Task: estimate the ωB97X-D3(BJ) result for gaseous CrCl⁻ (septet, anion of: chromium monochloride) (remark: a ground state's spin is unsure).
Answer: Hirshfeld charge on Cr -0.44 e, Hirshfeld charge on Cl -0.56 e, Hirshfeld spin population on the Cr atom 5.89 and Hirshfeld spin population on the Cl atom 0.10

Task: estimate the LAK on r2SCAN geometries result for a Ga atom (neighbours O at 1.80, 1.81, 1.84 and 1.93 Å; nearest metal Zn at 3.07 Å; 4.36 Å from the defect) at an O vacancy (charge +1; the missing O was bonded to 2 Ga and 1 Zn; nearest metals Ga at 1.7 Å, Ga at 2.2 Å, Ga at 3.1 Å, Zn at 3.3 Å and Zn at 3.4 Å) in a-InGaZnO (In:Ga:Zn = 1:1:2) (remark: a learned potential made the glass; this form is never the stable one in HSE06).
Answer: s-like net spin within the atom's PAW radius 0.004 electrons, on-site p spin magnetisation within the PAW radius 0.005 electrons and d contribution to the atomic spin moment inside the PAW sphere 0.002 electrons